Relaxed structures from a DFT study of these cases:
- cleavage on the (10-10) plane of MoP (P-6m2); WC-type structure
- the (10-10) surface of MoP (P-6m2); WC-type structure, cut between atomic planes 1.87 Å apart, with P outermost on one side and Mo on the other

They can include metastable forms, forms that only their symmetry keeps from distorting, and reference structures, such as a clean host or a free molecule. Many lattices were held, and may come from another functional. Learned potentials proposed many of the starting structures, and made any amorphous part.

A slab (6 Mo and 6 P atoms), relaxed in r2SCAN with the first 4 atoms held:
12
Lattice="3.1816 0 0 0 3.2352 0 0 0 27.4" pbc="T T F"
Mo 0 1.618 11.854
P 1.591 0 12.788
Mo 0 0 14.655
P 1.591 1.618 15.589
Mo 0 1.618 6.482
P 1.591 0 7.101
Mo 0 0 9.006
P 1.591 1.618 9.97
Mo 0 1.618 17.459
P 1.591 0 18.388
Mo 0 0 20.206
P 1.591 1.618 21.247

A slab (6 Mo and 6 P atoms, net moment 0.3 μB), relaxed in r2SCAN with the first 4 atoms held:
12
Lattice="3.1816 0 0 0 3.2352 0 0 0 27.4" pbc="T T F"
Mo 3.181 1.618 11.854
P 1.59 0.001 12.788
Mo 3.181 0.001 14.655
P 1.59 1.618 15.589
P 0.01 3.231 6.308
Mo 1.603 1.611 7.224
Mo 3.18 0.001 9.089
P 1.592 1.617 9.986
Mo 3.181 1.618 17.459
P 1.589 0 18.388
Mo 0.001 3.235 20.204
P 1.594 1.616 21.247

A slab (24 Mo and 24 P atoms, net moment 1.6 μB), relaxed in r2SCAN with the first 16 atoms held:
48
Lattice="6.3633 0 0 0 6.4705 0 0 0 27.4" pbc="T T F"
Mo -0.001 1.618 11.854
Mo 3.181 1.618 11.854
Mo -0.001 4.853 11.854
Mo 3.181 4.853 11.854
P 1.59 0.001 12.788
P 4.772 0.001 12.788
P 1.59 3.236 12.788
P 4.772 3.236 12.788
Mo -0.001 0.001 14.655
Mo 3.181 0.001 14.655
Mo -0.001 3.236 14.655
Mo 3.181 3.236 14.655
P 1.59 1.618 15.589
P 4.772 1.618 15.589
P 1.59 4.853 15.589
P 4.772 4.853 15.589
P -0.001 0.001 6.313
P 3.181 0.001 6.313
P -0.001 3.236 6.313
P 3.181 3.236 6.313
Mo 1.59 1.618 7.229
Mo 4.772 1.618 7.229
Mo 1.59 4.853 7.229
Mo 4.772 4.853 7.229
Mo -0.001 0.001 9.092
Mo 3.181 0.001 9.092
Mo -0.001 3.236 9.092
Mo 3.181 3.236 9.092
P 1.59 1.618 9.988
P 4.772 1.618 9.988
P 1.59 4.853 9.988
P 4.772 4.853 9.988
Mo -0.001 1.618 17.46
Mo 3.181 1.618 17.46
Mo -0.001 4.853 17.46
Mo 3.181 4.853 17.46
P 1.59 0.001 18.387
P 4.772 0.001 18.387
P 1.59 3.236 18.387
P 4.772 3.236 18.387
Mo -0.001 0.001 20.203
Mo 3.181 0.001 20.203
Mo -0.001 3.236 20.203
Mo 3.181 3.236 20.203
P 1.59 1.618 21.241
P 4.772 1.618 21.241
P 1.59 4.853 21.241
P 4.772 4.853 21.241

A slab (24 Mo and 24 P atoms), relaxed in r2SCAN with the first 16 atoms held:
48
Lattice="6.3633 0 0 0 6.4705 0 0 0 27.4" pbc="T T F"
Mo 3.181 1.619 11.854
Mo 6.362 1.619 11.854
Mo 3.181 4.854 11.854
Mo 6.362 4.854 11.854
P 1.59 0.001 12.788
P 4.771 0.001 12.788
P 1.59 3.236 12.788
P 4.771 3.236 12.788
Mo 3.181 0.001 14.655
Mo 6.362 0.001 14.655
Mo 3.181 3.236 14.655
Mo 6.362 3.236 14.655
P 1.59 1.619 15.589
P 4.771 1.619 15.589
P 1.59 4.854 15.589
P 4.771 4.854 15.589
P 3.181 0.001 5.82
P 6.362 0.001 6.529
P 3.181 3.236 6.552
P 6.362 3.236 6.721
Mo 1.782 1.412 7.249
Mo 4.579 1.412 7.249
Mo 1.782 5.061 7.249
Mo 4.579 5.061 7.249
Mo 3.181 0.001 9.136
Mo 6.362 0.001 9.113
Mo 3.181 3.236 9.091
Mo 6.362 3.236 9.129
P 1.57 1.641 9.989
P 4.791 1.641 9.989
P 1.57 4.832 9.989
P 4.791 4.832 9.989
Mo 3.181 1.619 17.457
Mo 6.362 1.617 17.462
Mo 3.181 4.854 17.457
Mo 6.362 4.855 17.462
P 1.591 0.001 18.387
P 4.77 0.001 18.387
P 1.59 3.236 18.387
P 4.772 3.236 18.387
Mo 3.181 0.001 20.206
Mo 6.362 0.001 20.203
Mo 3.181 3.236 20.205
Mo 6.362 3.236 20.203
P 1.592 1.619 21.242
P 4.769 1.619 21.242
P 1.592 4.854 21.242
P 4.769 4.854 21.242

A slab (12 Mo and 12 P atoms, net moment 0.6 μB), relaxed in r2SCAN with the first 8 atoms held:
24
Lattice="3.1816 0 0 0 6.4705 0 0 0 27.4" pbc="T T F"
Mo 3.181 1.618 11.854
Mo 3.181 4.853 11.854
P 1.59 0.001 12.788
P 1.59 3.236 12.788
Mo 3.181 0.001 14.655
Mo 3.181 3.236 14.655
P 1.59 1.618 15.589
P 1.59 4.853 15.589
P 3.181 0.001 6.311
P 3.181 3.236 6.311
Mo 1.59 1.618 7.233
Mo 1.59 4.853 7.233
Mo 3.181 0.001 9.091
Mo 3.181 3.236 9.091
P 1.59 1.618 9.988
P 1.59 4.853 9.988
Mo 3.181 1.618 17.46
Mo 3.181 4.853 17.46
P 1.59 0.001 18.385
P 1.59 3.236 18.385
Mo 3.181 0.001 20.205
Mo 3.181 3.236 20.205
P 1.59 1.618 21.238
P 1.59 4.853 21.238

A slab (12 Mo and 12 P atoms), relaxed in r2SCAN with the first 8 atoms held:
24
Lattice="3.1816 0 0 0 6.4705 0 0 0 27.4" pbc="T T F"
Mo 3.181 1.619 11.854
Mo 3.181 4.854 11.854
P 1.59 0.001 12.788
P 1.59 3.236 12.788
Mo 3.181 0.001 14.655
Mo 3.181 3.236 14.655
P 1.59 1.619 15.589
P 1.59 4.854 15.589
P 3.181 0.001 5.975
P 3.181 3.236 6.686
Mo 1.59 1.412 7.198
Mo 1.59 5.06 7.198
Mo 3.181 0.001 9.109
Mo 3.181 3.236 9.134
P 1.59 1.63 9.982
P 1.59 4.842 9.982
Mo 3.181 1.619 17.459
Mo 3.181 4.853 17.459
P 1.59 0.001 18.384
P 1.59 3.236 18.386
Mo 3.181 0.001 20.205
Mo 3.181 3.236 20.205
P 1.59 1.619 21.237
P 1.59 4.854 21.237
